Calculated properties

gallium mononitride (GaN), defect pair of a manganese dopant on a gallium site and an oxygen dopant on a nitrogen site, charge 0, spin 5/2, about Cs symmetry, nucleus: Ga with 4 N at 1.91 to 1.96 Å, 3.16 Å from the atom with the most spin, mean of 2 alike
functional: DD-PBE0 on HSE06 geometries
remark: the isotropic part lacks core polarization
A_iso(⁶⁹Ga): 7.91 MHz
axial hyperfine coupling constant b of ⁶⁹Ga (with A∥ = a + 2b): 0.63 MHz

β-gallium sesquioxide in C2/m, monoclinic, defect pair of an iron dopant on a gallium site and a magnesium dopant on a gallium site, charge 0, spin 2, on the Ga site with 6 O at a mean 2.00 Å and the Ga site with 6 O at a mean 2.00 Å, about C1 symmetry, nucleus: Ga with 4 O at 1.82 to 1.88 Å, 3.33 Å from the atom with the most spin
functional: DD-PBE0 on HSE06 geometries
remark: the isotropic part lacks core polarization
A_iso(⁶⁹Ga): 10.2 MHz
axial hyperfine coupling constant b of ⁶⁹Ga (with A∥ = a + 2b): 0.98 MHz

InGaZnO4 in P2/m, W on In's site next to interstitial F, Ga and Zn ordered in rows, charge +1, spin 1/2, on the In site with 6 O at a mean 2.19 Å, about Cs symmetry, nucleus: Ga with 5 O at 1.86 to 2.09 Å, 3.64 Å from the atom with the most spin
functional: r2SCAN on HSE06 geometries
remark: sensitive to the k-mesh; the isotropic part lacks core polarization; in a test radical the isotropic part was over 25% off the all-electron value
A_iso(⁶⁹Ga): 17.9 MHz
axial hyperfine coupling constant b of ⁶⁹Ga (with A∥ = a + 2b): 0.57 MHz

zinc-blende GaAs in F-43m, Ag on Ga's site, charge -1, spin 1/2, about C1 symmetry, nucleus: Ga with 4 As at 2.42 to 2.46 Å, 2.42 Å from the atom with the most spin
functional: HSE
remark: sensitive to the k-mesh; the isotropic part lacks core polarization
A_iso(⁶⁹Ga): -38.5 MHz
axial hyperfine coupling constant b of ⁶⁹Ga (with A∥ = a + 2b): -0.81 MHz